Calculated properties

Formula, Symmetry, Functional, Remark, Formation energy per atom [eV atom⁻¹]
Sb3ScSe2Te4, No. 6, DFT (PBE), doubtful: it includes the strain energy of another functional's geometry, -0.47